At the mBEEF level, AlNb2GaSb2 in P-4m2 shows a D(E) averaged from about 0.2 eV below to about 0.2 eV above E_F of 0.485 states/eV per atom. At the r²SCAN-L level, In5 N4 P1 in #160 (-2.25% [0001] uniaxial strain, lateral dimensions fixed) shows a D(E) averaged from about 0.2 eV below to about 0.2 eV above E_F of 0.069 states/eV per atom.